DFT results

* Be1 In2 N4 Si1 (#82): r²SCAN density 5.87 g/cm³, energy above competing phases 91 meV/atom, cohesive energy 4.71 eV/atom